Calculated properties

Ge2Sn2Se3Te in Amm2 by DFT (r2SCAN) (remark: doubtful: it includes the strain energy of another functional's geometry) => formation enthalpy -0.18 eV per atom
trigonal C1 N5 Ta2 W4 in P3m1 by DFT (PBEsol) => formation enthalpy -0.65 eV per atom
orthorhombic Ga4 La1 Sc2 in Immm by hybrid DFT (HSE06) (remark: doubtful: it includes the strain energy of another functional's geometry) => formation enthalpy -0.70 eV per atom
orthorhombic Ca1 Pd2 Sb1 in Pnma by DFT (PBEsol) => formation enthalpy -0.79 eV per atom